cubic La3Al5O12 (space group Ia-3d) by r²SCAN => static permittivity 12.3